{"formula": "BaRh2InGa", "sg": "P4/nmm", "xc": "r²SCAN", "per-atom electron population of the occupied In(5p) states": 2.0, "centroid of the occupied In 5p PDOS (EF = 0) [eV]": -3.17, "per-atom electron population of the occupied Ga(4s) states": 1.3, "centroid of the occupied Ga 4s PDOS (EF = 0) [eV]": -6.49, "per-atom electron population of the occupied Ga(4p) states": 2.2, "centroid of the occupied Ga 4p PDOS (EF = 0) [eV]": -2.48}
{"formula": "orthorhombic MgCsH3", "xc": "r²SCAN", "hole effective mass along a [m0]": 1.2, "hole effective mass along b [m0]": 1.7, "mh* along c [m0]": 5.2}
{"formula": "Ru3Ti2As2", "sg": "R3m", "xc": "r²SCAN", "me* in the ab plane [m0]": 0.97, "effective electron mass in the c direction [m0]": 0.57}
{"formula": "Zn4AuPd", "sg": "C2/m", "xc": "r²SCAN", "average Bader charge of Pd [e]": -0.58, "average Bader charge of Au [e]": -0.81, "average Bader charge of Zn [e]": 0.35}
{"formula": "Cr2MnK3Se6", "sg": "C2/m", "xc": "r²SCAN", "PDOS(EF) of manganese 3d orbitals per eV per atom of Mn": 0.71, "PDOS(EF) of chromium 3d orbitals per eV per atom of Cr": 0.11, "PDOS(EF) of selenium 4p orbitals per eV per atom of Se": 0.38}
{"formula": "ZnIrTiMg", "sg": "F-43m", "xc": "r²SCAN", "second-order elastic constant C11 [GPa]": 184, "second-order elastic constant C12 [GPa]": 128, "second-order elastic constant C44 [GPa]": 81.1}
{"formula": "RhPt2S6", "sg": "C2/m", "xc": "r2SCAN+rVV10", "second-order elastic constant C11 [GPa]": 60.4, "second-order elastic constant C12 [GPa]": 23.8, "second-order elastic constant C13 [GPa]": 24.5, "second-order elastic constant C22 [GPa]": 166, "second-order elastic constant C23 [GPa]": 67.4, "second-order elastic constant C33 [GPa]": 157}
{"formula": "Ag2Cr2O7 (silver dichromate)", "sg": "C2/m", "xc": "r²SCAN", "shortest Cr–O distance [Å]": 1.63, "shortest Ag–O distance [Å]": 2.29}
{"formula": "MoNpCa2O6", "sg": "P21/c", "xc": "r2SCAN+U", "effective density of states at the valence band edge at 300 K [per cm³]": 2.1e+20, "separation of the two highest valence bands in the VBM spin channel [eV]": 0.00, "splitting between the highest spin-up and highest spin-down valence states [eV]": 2.30}
{"formula": "NaLi2TiF8", "sg": "P2/m", "xc": "r²SCAN", "main component Vzz of the EFG tensor at Na [×10²¹ V/m²]": -0.91, "Na-site field-gradient asymmetry parameter": 0.47, "unsigned quadrupole coupling constant (QCC) of Na [MHz]": 2.29, "position of the highest-frequency peak in the sodium NQR spectrum [MHz]": 1.18, "main component Vzz of the EFG tensor at Li [×10²¹ V/m²]": 0.058, "Li-site field-gradient asymmetry parameter": 0.30}
{"formula": "Tl3Mn2PaS6", "sg": "C2/m", "xc": "r²SCAN", "abs(m_spin) on Mn (SOC) [Bohr magnetons]": 4.34}
{"formula": "SnCr8Cu3S16", "sg": "R3m", "xc": "HSE", "calculated band gap [eV]": 0.00}
{"formula": "KNiS2O8", "sg": "P-3", "xc": "r2SCAN+U", "me* in the ab plane [m0]": 7.3, "effective electron mass in the c direction [m0]": 6.0}
{"formula": "NpPb2TlO8", "sg": "Cmmm", "xc": "r²SCAN", "PDOS(EF) of oxygen 2p orbitals per eV per atom of O": 0.067}
{"formula": "AlEu2SbO7", "sg": "Imma", "xc": "r²SCAN", "abs(m_spin) on Eu (SOC) [Bohr magnetons]": 5.92, "net μ_spin (SOC) [μB per formula unit]": 11.95}
{"formula": "C2H5N3O4S2", "sg": "P212121", "xc": "HSE", "calculated minimum vertical gap between the valence and conduction bands [eV]": 5.31, "calculated electronic band gap Eg with SOC included [eV]": 5.29}